Computed values

According to PBE, ZrTiSi2 [Pmn2_1] (biaxially strained by +1.6% in the (010) plane, cell otherwise fixed) has an average DOS within approximately ±0.2 eV of the Fermi level of 0.312 states/eV per atom, an E_strain of 8.463 meV/atom and a mean biaxial stress (tension positive) of 5.153 GPa.
At the PBE0@PBE level, AgReS4 [Fd-3m] shows a computed energy gap of 2.7 eV.